formula  space group  case  theory  remark  mean lateral strain ε_lat [%]
ordered Hf₀.₂Ti₀.₈Se₂  P3̄m1  uniaxial [11̄00] strain of +1.5%  PBE+D3(BJ)  -  -0.294
erbium disilicide  P6/mmm  uniaxial [0001] strain of -1%  GGA-PBEsol  -  0.574
ZnHgSSe  R3m  -2% uniaxial strain along [11-20]  GGA-PBEsol  -  0.672
ordered W₀.₃₇₅Mo₀.₆₂₅N  P6̄m2  uniaxial [0001] strain of +1.5%  r²SCAN  -  -0.352
Ba2MnSnO6  P-3m1  -0.5% uniaxial strain along [0001]  GGA-PBE  -  0.050
Mg₂Ti₃O₈  P6₃mc  uniaxial [0001] strain of +0.75%  GGA-PBEsol  -  -0.136
germanium-III  -  uniaxial [110] strain of -1.2%  GGA-PBE  -  0.325
barium manganate(V)  R3̄m  uniaxial [0001] strain of +0.5%  GGA-PBEsol  -  -0.167
Mo4InSe8  F-43m  +3% uniaxial strain along [110]  GGA-PBEsol  doubtful: the cells may differ in a second way, such as a distortion that only some of them made, so their differences needn't come from the stated change  -0.966
CoPt₂Ni₂Si₄  P3m1  uniaxial [0001] strain of -1%  GGA-PBE  -  0.177
BaCaTi₂O₆  P4mm  uniaxial [110] strain of +2%  GGA-PBE  -  -1.851
hexagonal lanthana  P3̄m1  uniaxial [11̄00] strain of -1.5%  GGA-PBEsol  -  0.670
InAlP2  P3m1  +2% uniaxial strain along [1-100]  GGA-PBEsol  -  -0.534
sodium yttrium fluoride  R3̄m  uniaxial [0001] strain of +1.5%  GGA-PBE  -  -0.207
Ta₅NbN₆  P6̄  uniaxial [112̄0] strain of +2.4%  GGA-PBEsol  -  -0.588
Zn₃SeTe₂  I4̄m2  uniaxial [001] strain of +2.4%  GGA-PBEsol  -  -0.839
YAlO3  R-3c  -3.6% uniaxial strain along [0001]  GGA-PBEsol  -  0.677
SrHfRu₂Ge₂  Pmn2₁  uniaxial [010] strain of +2%  GGA-PBE  -  -0.329
wurtzite aluminum nitride  P6₃mc  uniaxial [112̄0] strain of -3%  GGA-PBE  -  0.696
Hg2PI  R3m  +1.2% uniaxial strain along [11-20]  PBE+D3(BJ)  -  -0.442
MgZnO2  P3m1  +1.5% uniaxial strain along [11-20]  GGA-PBEsol  -  -0.570
Na₅LiSe₆  P6̄2m  uniaxial [001] strain of +0.8%  GGA-PBEsol  -  -0.193
Cd4SnSiO8  I-4  -0.75% uniaxial strain along [001]  GGA-PBEsol  -  0.301
TiSSe  P3̄m1  uniaxial [11̄00] strain of +1%  PBE+D3(BJ)  -  -0.186
MnVC2  P-6m2  -3% uniaxial strain along [0001]  GGA-PBEsol  -  0.876
TaSnPtS6  P3m1  -3% uniaxial strain along [1-100]  rev-vdW-DF2  -  0.960
K₄CdP₂  R3̄m  uniaxial [112̄0] strain of +0.8%  r²SCAN  -  -0.180
rhombohedral antimony  -  uniaxial [112̄0] strain of -1%  GGA-PBEsol  -  0.357
Nb₂CoCuSn₂  P3m1  uniaxial [11̄00] strain of +1.5%  GGA-PBEsol  -  -0.706
LaMn2Si2  I4/mmm  +3% uniaxial strain along [110]  GGA-PBE  -  -0.757
ordered Sc₀.₅In₀.₅N  R3̄m  uniaxial [11̄00] strain of +4.5%  GGA-PBE  -  -0.901
Ca₃Zn₆As₃BiP₂  P31m  uniaxial [112̄0] strain of +1.6%  GGA-PBE  -  -0.361